Compound; Space group; Theory; Remark; Result
CaHCl (001) (P4/nmm) grown on PrScO3 (100) (Pnma); -; r²SCAN+rVV10; -; "interfacial work of separation 0.417 J m⁻²; shortest interfacial contact distance 2.32 Å; interface dipole Δ 0.132 eV"
PbSe (110) (Fm-3m) grown on MgTe2O5 (001) (Pbcn); -; r²SCAN+rVV10; -; "interfacial work of separation 0.331 J m⁻²; shortest interfacial contact distance 2.79 Å; interface dipole Δ 0.365 eV"
ZnS (110) (F-43m) grown on CaCN2 (01-12) (R-3m); -; r²SCAN+rVV10; -; "interfacial work of separation 1.05 J m⁻²; shortest interfacial contact distance 2.16 Å; interface dipole Δ 2.19 eV"
Re (0001) bonded to MgGa2O4 (001) (spinel structure); -; r²SCAN+rVV10 with HSE06 band edges; -; Ec − EF at the interface 1.51 eV
junction between Si0.59375Ge0.34375Sn0.0625 and Ge0.0625Si0.9375, strained to Si (001); -; HSE06 with spin–orbit coupling; -; "barrier height for electrons going from the first layer to the second layer -0.0917 eV; barrier height for holes going from the first layer to the second layer 0.503 eV; calculated band gap Eg of the first layer 0.661 eV; calculated band gap Eg of the second layer 1.07 eV"
Y6WO12 (01-12) (R-3) covered by CsAgO (100) (I4/m); -; r²SCAN+rVV10 with HSE06 band edges; -; "barrier height for holes going from the film to the substrate 0.605 eV; barrier height for electrons going from the substrate to the film -1.08 eV"
TiO2 (110) (P4_2/mnm) grown on BN (0001) (P6_3/mmc); -; r²SCAN+rVV10; -; "interfacial work of separation 0.307 J m⁻²; shortest interfacial contact distance 2.88 Å; interface dipole Δ 0.0189 eV"
SrZnF4 (001) (I4_1/a) covered by LiF (100) (Fm-3m); -; r²SCAN+rVV10 with HSE06 band edges; -; "barrier height for holes going from the film to the substrate 0.590 eV; barrier height for electrons going from the substrate to the film 4.78 eV"
Pnnm PtO2(110) on P21/m Zn3Mo2O9(10-2); -; r²SCAN+rVV10 with HSE06 band edges; -; "barrier height for holes going from the film to the substrate 0.382 eV; barrier height for electrons going from the substrate to the film -1.91 eV"
Pt (100) (Fm-3m) grown on ZrRu (110) (Pm-3m), lattice match 3; -; r²SCAN+rVV10; -; "interfacial work of separation 5.60 J m⁻²; shortest interfacial contact distance 2.62 Å; work function difference (film minus the substrate) 1.55 eV"
WSe2 (0001) (P6_3/mmc) covered by Li2O (111) (Fm-3m); -; r²SCAN+rVV10 with HSE06 band edges; -; "barrier height for holes going from the film to the substrate -0.587 eV; barrier height for electrons going from the substrate to the film 4.66 eV"
MgBr2 (0001) (P-3m1) grown on AgScSe2 (10-10) (P-3m1); -; r²SCAN+rVV10; -; "interfacial work of separation 0.189 J m⁻²; shortest interfacial contact distance 3.74 Å; interface dipole Δ -0.159 eV"
Cd5Tl2Te3F6; I-4m2, no. 119; r²SCAN+rVV10; -; volume 23.3 A^3/atom
CuAlO2 (01-12) (R-3m) grown on AlInP2 (100) (P-4m2) [zincblende (110)]; -; r²SCAN+rVV10; -; "interfacial work of separation 0.784 J m⁻²; shortest interfacial contact distance 1.79 Å; interface dipole Δ -0.719 eV"
Au (111) (Fm-3m) grown on ScTaO4 (010) (P2/c); -; r²SCAN+rVV10; this method failed a lab check: work of separation; interfacial work of separation 0.661 J m⁻²
Ag (100) (Fm-3m) grown on Li3Sb (100) (Fm-3m); -; r²SCAN+rVV10; -; "shortest interfacial contact distance 2.65 Å; interface dipole Δ 2.02 eV"